Calculated properties

Task: estimate the r²SCAN result for an O atom (bonded to 3 Ga at 1.86 to 1.94 Å) (the higher in coupling of 2 such) in indium gallium oxide (amorphous, 1 In per 5 Ga) (pristine, quenched model 7) (remark: such values missed their lab check; a learned potential made the glass).
Answer: quadrupole coupling C_Q of ¹⁷O 5.31 MHz and field-gradient asymmetry η 0.69

Task: estimate the HISS result for the Au-Ga pair (AuSi–GaSi) in diamond cubic Si (μ_tot(q = 0) = 2 μB, μ_tot(q = -1) = 1 μB) (remark: the spin is unsure).
Answer: mass-weighted displacement ΔQ between the charge states (0/-1) 2.40 amu^½ Å and largest displacement of an atom between the charge states (0/-1) 0.12 Å

Task: estimate the result of a mean-field microkinetic model on optB88-vdW//rev-vdW-DF2 (worse than guessing on published processes) for thermal ALD of Co on Co(0001) from Co(EtCp)2, then O2 (doses: 10 Pa for 2 s then 100 Pa for 10 s, with 5 s purges) (remark: this model missed its lab check; the growth of metal is probably false, as such processes give oxides; the model has no sink for the precursor's carbon, so any that stays limits growth; saturation is unsure, as dense layers rebuild the surface; no growth of Co, with solid Co3O4 favoured; that may be false, as this functional puts deposition too far uphill).
Answer: net Co growth per cycle (100 °C) 0.00 atoms/nm² and net Co growth per cycle (200 °C) 0.00 atoms/nm²

Task: estimate the r2SCAN+rVV10 result for the ligand transfer F* + SiHCl(CH3)2 → H* + SiFCl(CH3)2, which hands H to a top La atom (originally bonded to 9 F) on LaF3(0001) slab (1.33 nm^2 surface supercell) (remark: this method missed its lab check on barriers; a higher saddle may lie on the way; a lower path may exist; the barrier may be largely the molecule's release from another site; the saddle covers only a later part of the step; the saddle covers only part of the step).
Answer: reverse barrier (from the adsorbed products) 0.13 eV

Task: estimate the HSE06 ΔSCF on r2SCAN geometries result for an O atom (neighbours Zn at 1.95 Å (which has 4 O), Zn at 2.05 Å (5 O), In at 2.14 Å (4 O), In at 2.27 Å (6 O); 1.93 Å from the defect) at an O vacancy (charge +2; the missing O was bonded to 1 In and 3 Zn; nearest metals Zn at 2.3 Å, In at 2.3 Å, Zn at 2.6 Å, Zn at 2.7 Å and Zn at 2.7 Å) in indium zinc oxide (amorphous, 1 In per 3 Zn) (remark: not checked against measurements; a learned potential made the glass; without the cell's charged background, about 0.2 eV higher per unit of positive charge).
Answer: core-level O 1s binding-energy shift (relative to its element's mean in the defect-free film) 0.38 eV

Task: estimate the RPBE ΔSCF on r2SCAN+rVV10 geometries result for a C atom (bonded to 3 H and N; one of 4 alike) of intact adsorbed Zr(NEtMe)4 on Si-terminated bare CoSi2(111) surface (outermost trilayer Si-Co-Si) (surface coverage 0.91 nm⁻²) (remark: not checked against measurements).
Answer: core-level C 1s binding-energy shift (relative to C bonded to 3 H and N in gaseous Zr(NEtMe)4, a mean over 4 such atoms, after adding the adsorbate-free surface's work function) -0.24 eV

Q: What does DD-PBE0 give for self-trapped holes (a peroxide at charge +2) in amorphous InGaZnO4 (cooled at 3 K/ps) (on atoms within a few Å of an O site at the top of the valence band, originally bonded to Ga at 1.86 Å, Zn at 2.01 Å, Ga at 2.08 Å, Zn at 2.16 Å) (remark: a learned potential made the glass; not checked against measurements, and a related check on crystals missed; a single hole may be bound too weakly; one site in one model; includes a lasting rearrangement of the glass)?
A: The transition level below conduction band (+2/+1) is 1.59 eV and the transition level above valence band (+2/+1) is 1.92 eV.

Task: estimate the r²SCAN result for an O atom (bonded to 3 In; 2.96 Å from the defect) at two interstitial H from a split H2 (charge 0; as one H on metal and a hydroxyl; the metals nearest to either H are In at 1.9 Å, In at 2.0 Å, In at 2.5 Å, In at 2.6 Å and In at 2.7 Å) in In-Ga-Zn oxide (amorphous, 10:1:1 metal atomic ratio) (remark: such values missed their lab check; a learned potential made the glass).
Answer: quadrupole coupling C_Q of ¹⁷O 3.64 MHz and field-gradient asymmetry η 0.57

Task: estimate the ωB97M-V/SMD//B3LYP-D4 result for the cleavage of the Sn–O bond by HF in water for the Sn(OH)F2-OSn(OH)3 cluster model of SnO2 (3 additional explicit water molecules, 1 M etchant, alternative to the lowest pathway found, incoming group binds to the metal first) (remark: this method missed its lab check; the metal has fewer neighbors than in many solids, so may react far more easily than its film; the metal may hold too few waters; ωB97M-V's barriers on metals are below measured ones; forms with a further bridge, which can be much lower, were left out).
Answer: Gibbs energy barrier at 25 °C (largest rise from the reactants or any minimum reached first) 63.4 kJ/mol

Q: What does HSE06 on r2SCAN geometries give for an O atom (bonded to 2 In and 2 Zn; to 2 In and 1 Zn without the defect; 3.84 Å from the defect) at interstitial H (charge -1; as H on metal; nearest metals In at 1.8 Å, Zn at 1.9 Å, Ga at 2.7 Å, Zn at 2.8 Å and In at 3.6 Å) in amorphous In-Ga-Zn oxide (In:Ga:Zn = 2:1:2) (remark: such values missed their lab check; a learned potential made the glass; usually not the lowest form at this charge; includes a lasting rearrangement of the glass)?
A: The quadrupole coupling C_Q of ¹⁷O is 3.38 MHz.

Q: What does r2SCAN molecular dynamics give for the recoil ejection of SiF3 from the surface of rearranged form of amorphous SiO2 with OH, then modified (added HF: 5.5 per nm²) (kick along the outward normal to the group SiF3 as a whole, which has 2 Si-O bonds to the surface and whose Si lies 1.77 Å below the highest atom, 1.45 nm² cell at 0 K, one trajectory after a recoil of 23.74 eV) (remark: a learned potential made the glass)?
A: The largest displacement in the slab (as the SiF3 comes clear) is 2.25 Å.

Q: What does LDA on r2SCAN+rVV10 geometries give for a polar o-phase (Pca21) HfO2 (111) film with 6 layers of metal ions and vacuum on both sides (polarization along c, 1×2 surface cell, positive and negative polar surfaces bearing 2 OH⁻ and 2 H⁺ respectively, La-doped (2 on Hf sites, with 1 O vacancy, per 90 Å² cell), dopants in the surface cation layer on the positive side) (remark: not checked against measurements; sensitive to the arrangement of H)?
A: The change on doping in the vacuum-level step (polarization's positive face minus polarization's negative face) is -0.26 eV.